DFT results

DFT-r2SCAN predicts that W<sub>2</sub>Nb<sub>2</sub>TiC<sub>5</sub> (space group R-3m) has a K<sub>0</sub> of 334 GPa.